Calculated properties

According to r²SCAN on r²SCAN+rVV10 geometries, a C atom (bonded to 3 H and Al) of intact adsorbed AlMe3 on O(2×2)/Ru(0001) surface with hcp-site O at 1/4 ML coverage (adsorbed at a surface density of 0.99 × 10¹⁴ per cm²) (remark: partly dissociated, with a bond stretched by over 18%; at best metastable, as a reacted form is lower) has a ground-state Bader charge of C of -0.69 e, a final-state partial charge on C from Bader analysis, including the charge of the core hole of -1.34 e and a gain in QTAIM electron population of the adsorbate due to the core hole (exaggerates the charge transfer) of 0.46.
According to r²SCAN on r²SCAN+rVV10 geometries, a C atom (in C4H10AlO; bonded to 3 H and Al) of the adsorbed product of the step N-H* + AlMe2(OiPr) → N-AlMe(OiPr)* + CH4 on Si3N4(0001) (β phase, NH2: 6.0 nm⁻², NH: 6.0 nm⁻²) (adsorbed at a surface density of 0.67 × 10¹⁴ per cm²) (remark: the product may have lower forms) has a ground-state Bader charge of C of -0.59 e, a final-state partial charge on C from Bader analysis, including the charge of the core hole of -1.31 e and a gain in QTAIM electron population of the adsorbate due to the core hole (exaggerates the charge transfer) of 0.13.
At the r²SCAN on r²SCAN+rVV10 geometries level, a C atom (in C2H5Ga; bonded to 3 H and C) of reacted GaEt3 (split into C2H5Ga (on Ir and O), C2H5 (on O) and C2H5 (on Ir)) on (2×2) phase of fcc-site O on Ir(111) at 1/4 ML coverage (adsorbed at a surface density of 0.98 × 10¹⁴ per cm²) (remark: other products may be lower) shows a ground-state Bader charge of C of 0.07 e, a final-state partial charge on C from Bader analysis, including the charge of the core hole of -1.09 e and a gain in QTAIM electron population of the adsorbate due to the core hole (exaggerates the charge transfer) of 0.48.
At the r²SCAN on r²SCAN+rVV10 geometries level, a C atom (bonded to 2 N and C) of gaseous N,N'-diisopropylacetamidine (HiPr-amd) (isolated molecular species) shows a ground-state Bader charge of C of 1.25 e and a final-state partial charge on C from Bader analysis, including the charge of the core hole of -0.18 e.
According to r²SCAN on r²SCAN+rVV10 geometries, a C atom (bonded to H, O and C, and to Ti of the surface) of intact adsorbed benzaldehyde on pristine TiN(100) (adsorbed at a surface density of 0.86 × 10¹⁴ per cm²) has a ground-state Bader charge of C of 0.50 e, a final-state partial charge on C from Bader analysis, including the charge of the core hole of -0.61 e and a gain in QTAIM electron population of the adsorbate due to the core hole (exaggerates the charge transfer) of 0.64.
According to r²SCAN on r²SCAN+rVV10 geometries, a C atom (bonded to H and 2 C; the 2nd highest in binding energy of 3 such; one of 2 alike) of gaseous phenol (isolated molecule) has a ground-state Bader charge of C of -0.05 e, a final-state partial charge on C from Bader analysis, including the charge of the core hole of -1.25 e and a highest minus lowest initial-state C 1s core-level shift (CLS) among like atoms of 0.16 eV.
At the r²SCAN on r²SCAN+rVV10 geometries level, a C atom (in C2H6AlO3; bonded to 3 H and Al) of the adsorbed product of the step O-AlMe2* + O3 → O-AlMe(OOOMe)* (earlier: AlMe3 monomer binds at O-H and loses Me as CH4) on hydroxylated α-Al2O3(0001) (15.3 bridging OH/nm²) (adsorbed at a surface density of 0.73 × 10¹⁴ per cm²) (remark: the product may have lower forms) shows a ground-state Bader charge of C of -0.67 e, a final-state partial charge on C from Bader analysis, including the charge of the core hole of -1.33 e and a gain in QTAIM electron population of the adsorbate due to the core hole (exaggerates the charge transfer) of 0.10.
At the r²SCAN on r²SCAN+rVV10 geometries level, a C atom (in a molecule with no bond to the surface; bonded to 3 H and C) of intact adsorbed BuPO3H2 on a-SiO2 functionalized with OH at 4.1 groups/nm² (adsorbed at a surface density of 0.69 × 10¹⁴ per cm²) (remark: one small patch, and a learned potential made the glass; the surface is metastable, as it has a lower form) shows a ground-state Bader charge of C of 0.12 e, a final-state partial charge on C from Bader analysis, including the charge of the core hole of -1.09 e and a gain in QTAIM electron population of the adsorbate due to the core hole (exaggerates the charge transfer) of 0.05.
At the r²SCAN on r²SCAN+rVV10 geometries level, a C atom (in C4F5; bonded to 2 F and C; 1.1 Å above the adsorbate-free surface's top heavy atom) of reacted hexafluorobutadiene (split into C4F5 (on Si) and F (on Si)) on Si(100)-(2×1) with every dimer capped by one OH and one H, the OH groups aligned on one side of the row (adsorbed at a surface density of 0.85 × 10¹⁴ per cm²) (remark: other products may be lower) shows a ground-state Bader charge of C of 0.93 e.
According to r²SCAN on r²SCAN+rVV10 geometries, a C atom (in C2H6N; bonded to 3 H and N; C-N 1.43 Å) of reacted Zr(NMe2)4 (split into C6H18N3Zr (on O and Zr) and C2H6N (on Zr)) on bare monoclinic ZrO2(-111) (coverage 0.75 per nm²) (remark: other products may be lower) has a ground-state Bader charge of C of 0.36 e, a final-state partial charge on C from Bader analysis, including the charge of the core hole of -0.78 e and a gain in QTAIM electron population of the adsorbate due to the core hole (exaggerates the charge transfer) of 0.20.
According to r²SCAN, C bound to the Al vacancy in RuAl [Pm-3m] (4 Ru and 1 Al around the carbon atom) has a C Bader charge of -0.92 e and a Bader atomic volume of carbon of 9.5 Å^3.
According to r²SCAN on r²SCAN+rVV10 geometries, a C atom (bonded to 2 H, C and I) of intact adsorbed EtI on uncovered (110) face of molybdenum (adsorbed at a surface density of 0.89 × 10¹⁴ per cm²) (remark: at best metastable, as a reacted form is lower) has a ground-state Bader charge of C of -0.20 e, a final-state partial charge on C from Bader analysis, including the charge of the core hole of -1.11 e and a gain in QTAIM electron population of the adsorbate due to the core hole (exaggerates the charge transfer) of 0.95.
According to r²SCAN on r²SCAN+rVV10 geometries, a C atom (bonded to 3 H and C; one of 2 alike) of gaseous isopropoxodimethylindium (InMe2(OiPr)) (isolated molecular species) has a ground-state Bader charge of C of 0.05 e, a final-state partial charge on C from Bader analysis, including the charge of the core hole of -1.10 e and a highest minus lowest initial-state C 1s core-level shift (CLS) among like atoms of 0.21 eV.
According to r²SCAN on r²SCAN+rVV10 geometries, a C atom (bonded to 3 H and C; the higher in binding energy of 2 such; one of 2 alike) of gaseous N,N'-diisopropylformamidine (HiPr-fmd) (isolated molecular species) has a ground-state Bader charge of C of 0.02 e, a final-state partial charge on C from Bader analysis, including the charge of the core hole of -1.09 e and a highest minus lowest initial-state C 1s core-level shift (CLS) among like atoms of 0.31 eV.
According to r²SCAN on r²SCAN+rVV10 geometries, a C atom (in C3H9Si; bonded to 3 H and Si; one of 3 alike) of the adsorbed product of the step O-H* + SiMe3(NMe2) → O-SiMe3* + HNMe2 on hydroxylated (001) surface of monoclinic HfO2 with 7.6 bridging OH groups per nm² (adsorbed at a surface density of 0.95 × 10¹⁴ per cm²) (remark: the product may have lower forms) has a ground-state Bader charge of C of -0.82 e, a final-state partial charge on C from Bader analysis, including the charge of the core hole of -1.40 e, a gain in QTAIM electron population of the adsorbate due to the core hole (exaggerates the charge transfer) of 0.09 and a highest minus lowest initial-state C 1s core-level shift (CLS) among like atoms of 0.07 eV.
At the r²SCAN on r²SCAN+rVV10 geometries level, a C atom (in C3H7ClSi; bonded to 2 H and 2 C) of reacted Si(nPr)Cl3 (split into C3H7ClSi (on Co) and 2 × Cl (on Co)) on uncovered (0001) face of cobalt (adsorbed at a surface density of 1.19 × 10¹⁴ per cm²) (remark: other products may be lower) shows a ground-state Bader charge of C of 0.08 e.
At the r²SCAN on r²SCAN+rVV10 geometries level, a C atom (in CH3; bonded to 3 H, and to Si of the surface; one of 2 alike) of reacted InMe3 (split into CH3In (on Ge) and 2 × CH3 (on Si)) on Si0.5Ge0.5(100)-2×1 with 1 ML of H (one on every dimer atom) (adsorbed at a surface density of 0.82 × 10¹⁴ per cm²) (remark: one random arrangement of the alloy; other products may be lower) shows a ground-state Bader charge of C of -0.68 e, a final-state partial charge on C from Bader analysis, including the charge of the core hole of -1.40 e and a gain in QTAIM electron population of the adsorbate due to the core hole (exaggerates the charge transfer) of 0.33.
According to r²SCAN, a carbon–vacancy defect pair (C_S–V_S) in 2H-MoS2 [P63/mmc] (2H polytype, at the measured lattice, charge 0, atom: C with 3 Mo at 1.96 Å, part of the defect) has a ground-state Bader charge of C of -1.12 e.
At the r²SCAN level, a carbon–carbon defect pair (C_O–C_O) in ordered Hf0.5Zr0.5O2 [Pc] (polar orthorhombic phase, Hf and Zr in alternate (001) planes, charge -2, on the O site with 2 Hf at 2.12 to 2.24 Å and 2 Zr at 2.15 to 2.26 Å and the O site with 2 Zr at 2.03 to 2.16 Å and 1 Hf at 2.13 Å, atom: C with 1 C at 1.52 Å, 2 Hf at 2.15 to 2.24 Å and 2 Zr at 2.16 to 2.29 Å, part of the defect) shows a ground-state Bader charge of C of -1.40 e.
According to r²SCAN on r²SCAN+rVV10 geometries, a C atom (in C6H6N; bonded to N and 2 C) of the adsorbed product of the step OH* + aniline → NHPh* + H2O on MgO(111) (hydroxylated, bridging OH: 13.1 nm⁻²) (adsorbed at a surface density of 1.09 × 10¹⁴ per cm²) (remark: the product may have lower forms) has a ground-state Bader charge of C of 0.54 e, a final-state partial charge on C from Bader analysis, including the charge of the core hole of -0.81 e and a gain in QTAIM electron population of the adsorbate due to the core hole (exaggerates the charge transfer) of 0.13.
According to r²SCAN on r²SCAN+rVV10 geometries, a C atom (bonded to 3 H and In; one of 2 alike) of intact adsorbed InMe3 on clean (010) face of orthorhombic NiSi (Pnma, shortest axis b) (adsorbed at a surface density of 0.89 × 10¹⁴ per cm²) (remark: the thin slab distorts; the surface is metastable, as it has a lower form; partly dissociated, with a bond stretched by over 18%; at best metastable, as a reacted form is lower) has a ground-state Bader charge of C of -0.41 e, a final-state partial charge on C from Bader analysis, including the charge of the core hole of -1.19 e and a gain in QTAIM electron population of the adsorbate due to the core hole (exaggerates the charge transfer) of 0.51.
According to r²SCAN on r²SCAN+rVV10 geometries, a C atom (bonded to 3 H and C; C-C 1.54 Å; the higher in binding energy of 2 such; one of 2 alike) of gaseous 2,2,6,6-tetramethyl-3,5-heptanedione (enol) (Hthd) (isolated molecular species) has a ground-state Bader charge of C of 0.06 e and a final-state partial charge on C from Bader analysis, including the charge of the core hole of -1.06 e.
At the r²SCAN on r²SCAN+rVV10 geometries level, a C atom (bonded to H and 2 C, and to Rh of the surface) of intact adsorbed acetylacetone (enol) on uncovered (111) face of rhodium (adsorbed at a surface density of 1.01 × 10¹⁴ per cm²) shows a ground-state Bader charge of C of -0.10 e, a final-state partial charge on C from Bader analysis, including the charge of the core hole of -1.15 e and a gain in QTAIM electron population of the adsorbate due to the core hole (exaggerates the charge transfer) of 0.83.
According to r²SCAN, a phosphorus–oxygen defect pair (P_Si–O_i) in 4H-SiC [P63mc] (4H polytype, -1 charge state, Si site with 4 C neighbors at 1.88–1.89 Å) has an average Bader charge of 3 C atoms 1.9 Å from the defect center of -2.38 e, an average Bader charge of 3 Si atoms 2.3 Å from the defect center of 2.77 e, a Bader charge on a single C atom at 2.8 Å from the defect centre of -2.45 e, an average Bader charge of 3 C atoms 2.9 Å from the defect center of -2.70 e, an average Bader charge of 4 Si atoms 3.3 Å from the defect center of 2.75 e and a Bader charge on a single Si atom at 3.9 Å from the defect centre of 2.75 e.
At the r²SCAN on r²SCAN+rVV10 geometries level, a C atom (bonded to O and 2 C; C-O 1.31 Å, C-C 1.38 to 1.48 Å) of gaseous trifluoroacetylacetone (enol) (Htfac) (isolated molecular species) shows a ground-state Bader charge of C of 0.61 e and a final-state partial charge on C from Bader analysis, including the charge of the core hole of -0.45 e.
According to r²SCAN on r²SCAN+rVV10 geometries, a C atom (bonded to H and 2 C, and to Ti of the surface; one of 4 alike) of intact adsorbed CoCp2 on bare C54-phase TiSi2(001) (adsorbed at a surface density of 0.64 × 10¹⁴ per cm²) (remark: the thin slab distorts; the surface is metastable, as it has a lower form; partly dissociated, with a bond stretched by over 18%) has a ground-state Bader charge of C of -0.13 e, a final-state partial charge on C from Bader analysis, including the charge of the core hole of -1.27 e, a gain in QTAIM electron population of the adsorbate due to the core hole (exaggerates the charge transfer) of 0.74 and a highest minus lowest initial-state C 1s core-level shift (CLS) among like atoms of 0.13 eV.
At the r²SCAN on r²SCAN+rVV10 geometries level, a C atom (bonded to N and 3 C) of intact adsorbed tBuNH2 on bare NiAl(110) (coverage 1.08 per nm²) (remark: the hole is probably overscreened in this small cell) shows a final-state partial charge on C from Bader analysis, including the charge of the core hole of -0.73 e and a gain in QTAIM electron population of the adsorbate due to the core hole (exaggerates the charge transfer) of 0.34.
At the r²SCAN on r²SCAN+rVV10 geometries level, a C atom (in C6H6N; bonded to N and 2 C) of the adsorbed product of the step OH* + aniline → NHPh* + H2O on OH-covered β-Ga2O3(010) (terminal hydroxyl density 5.8 nm⁻², bridging hydroxyl density 5.8 nm⁻²) (adsorbed at a surface density of 0.73 × 10¹⁴ per cm²) (remark: the product may have lower forms) shows a ground-state Bader charge of C of 0.47 e, a final-state partial charge on C from Bader analysis, including the charge of the core hole of -0.83 e and a gain in QTAIM electron population of the adsorbate due to the core hole (exaggerates the charge transfer) of 0.15.